Simulation summary

r²SCAN ΔSCF on r²SCAN+rVV10 geometries gives a surface In atom (bonded to 5 O, and to O of the adsorbate; 0.9 Å below the adsorbate-free surface's top heavy atom) beside intact adsorbed MeOH on bare bixbyite In2O3(111) (coverage 0.56 per nm²) (remark: its calibration, in a metal, may not carry over) a binding energy Eb of the indium 3d5/2 level with respect to the vacuum level of the surface without adsorbates (calibrated to one measured line) of 449.27 eV.